HISS predicts that a germanium-on-bismuth substitution in BaBi2Al2O7 (R32) (substitution level 1/8) has a theoretical largest Eg near the Fermi energy of 2.879 eV, a theoretical HOMO-LUMO energy gap ΔEHL of 2.879 eV, a total magnetic moment per cell of 1 μB and a maximum local spin moment of 0.130 μB.

r2SCAN meta-GGA predicts that a neutral hafnium monovacancy in Hf4N5 (I4/m) (N-rich environment, 36 atoms per supercell) (remark: doubtful) has an E_form of -0.26 eV.

r2SCAN meta-GGA gives a (11-20)-oriented surface of Zr4AuGaN2 (P-6m2) (4.9 Å thick) a surface energy of 1.75 J m⁻².

PET-OMAD-S (machine-learned potential) gives Bi substituting for Sn (next to 2 S and 4 Se) in Pb4Sn2S3Se3 (P1) (1 in 4) a substitution energy E_sub of 0.42 eV.

r2SCAN+rVV10 gives a (010)-oriented surface of AgCoF4 (Cmmm) (14.5 Å thick) (remark: not the ground state) an ionization potential of 7.46 eV.

r2SCAN meta-GGA gives a neutral S vacancy in HgZnSSe (R3m) (28-atom cell) a mean radial shift ⟨Δr⟩ of the defect's first neighbours (negative if inward) of -0.032 angstrom and a maximum change in position of a host atom of 1.871 angstrom.

DFT (PBEsol) predicts that a tin-on-antimony substitution in ordered In0.5Ga0.5As0.75Sb0.25 (Fmm2) (substitution level 1/4) has a theoretical HOMO-LUMO energy gap ΔEHL of 0.000 eV.

SCAN+rVV10 predicts that a neutral gold monovacancy (7-fold site) in SrAu3In3 (Pmmn) (28-site supercell) (remark: doubtful) has an electronic DOS in a window of about ±0.4 eV centered on the Fermi energy of 0.383 states/eV per atom.

DFT (PBEsol) gives SrGeF6 (R-3m) a mean atomic volume of 12.5 Å³/atom.

r2SCAN meta-GGA predicts that a (110)-oriented surface of TiMnFePt (F-43m) (6.4 Å thick) (remark: doubtful) has a total magnetic moment per atom of 1.22 μB/atom.

HSE06 hybrid DFT gives a (101)-oriented surface of V8Mo (I4/mmm) (8.5 Å thick) (remark: doubtful: it includes the strain energy of another functional's geometry) a surface energy of 2.75 J m⁻².

vdW-DF-cx predicts that a (010)-oriented surface of ScPt2Si (Cmcm) (9.8 Å thick) has a workfunction of 3.22 eV.

HSE06 hybrid DFT gives a (110)-oriented surface of AgCu2Al (P4mm) (4.3 Å thick) (remark: doubtful: it includes the strain energy of another functional's geometry) a surface energy of 1.11 J m⁻².

MACE-MPA-0 (machine-learned potential) gives a bromine-on-oxygen substitution (4-fold site) in Zr3GeO8 (Fmm2) (substitution level 1/16) a substitution energy E_sub of 4.42 eV.

HSE06 hybrid DFT gives Mg2Hf2Ti (I4/mmm) a theoretical E_gap of 0.00 eV.

DFT (PBEsol) predicts that a (110)-oriented surface of VNi2Ga (P4/mmm) (3.7 Å thick) has a surface energy of 2.04 J m⁻².

HSE06 hybrid DFT predicts that ordered AlP0.4Sb0.6 (Imm2) has a theoretical E_gap of 1.35 eV.

DFT-LDA predicts that NbPd2Al3 (P4/mmm) has an electronic DOS in a window of about ±0.2 eV centered on the Fermi energy of 0.333 states/eV per atom.

vdW-DF3-opt2 gives a gold-on-antimony substitution in famatinite (Cu3SbS4) (substitution level 1/4) an electronic DOS in a window of about ±0.4 eV centered on the Fermi energy of 0.415 states/eV per atom.

LDA+U gives a (010)-oriented surface of TiSiO4 (Cmmm) (12.6 Å thick) an ionization potential of 7.87 eV.

mBEEF gives Hg2ZnSTe2 (I-4m2) (remark: doubtful: it includes the strain energy of another functional's geometry) a ΔHf of -0.29 eV/atom.

PET-MAD-S 1.6 (machine-learned potential) predicts that a (010)-oriented surface of MgCN2 (Pnma) (4.9 Å thick) has a surface energy of 0.86 J m⁻².

DFT-LDA predicts that the (010) surface of TiW3 (Immm) (4.4 Å film) has an electronic DOS in a window of about ±0.2 eV centered on the Fermi energy of 1.250 states/eV per atom.

HSE06 hybrid DFT predicts that a (100)-oriented surface of Ti8Ta (I4/mmm) (8.7 Å thick) has a theoretical E_gap of 0.00 eV.

RS-DDH predicts that a neutral barium monovacancy in BaIn2O4 (Fd-3m) (28-site supercell) has a theoretical HOMO-LUMO energy gap ΔEHL of 2.055 eV, a total magnetic moment per cell of 2 μB and a maximum local spin moment of 0.452 μB.

HSE06 hybrid DFT predicts that a tantalum-on-calcium substitution in orthorhombic CaZrO3 (substitution level 1/8) has a substitution energy E_sub of 5.81 eV.

r2SCAN+rVV10 predicts that ScZn2 (P6_3/mmc) has a ΔHf of -0.40 eV/atom.

HSE06 hybrid DFT gives a neutral tellurium-on-molybdenum antisite (site 3 of 4) in Mo2RuTe4 (P1) (relative to the pure elements, supercell of 28 atoms) (remark: doubtful: it includes the strain energy of another functional's geometry) an E_form of 3.92 eV.

HSE12s predicts that a (0001)-oriented slab of Ti3Mo2 (parent-cubic {111} orientation, thickness of about 9 Å, with replacement of the outermost titanium by niobium) has an electronic DOS in a window of about ±0.2 eV centered on the Fermi energy of 1.008 states/eV per atom.

r2SCAN meta-GGA gives a neutral gallium monovacancy (next to 6 Ga and 6 Mo) in TiMo3Ga2C2 (P3m1) (relative to the pure elements, supercell of 32 atoms) an E_form of 1.99 eV.

DFT (PBEsol) gives a strontium-on-potassium substitution in perovskite KFeF3 (substitution level 1/8) an electronic DOS in a window of about ±0.4 eV centered on the Fermi energy of 0.649 states/eV per atom, a spin polarization P close to the Fermi level of -99.97 %, a total magnetic moment per cell of 31 μB and a maximum local spin moment of 3.415 μB.

HSE06 hybrid DFT predicts that the (10-10) surface of Sr2PtIn6 (P-3m1) (5.7 Å film) (remark: doubtful: it includes the strain energy of another functional's geometry) has a surface energy of 0.49 J m⁻².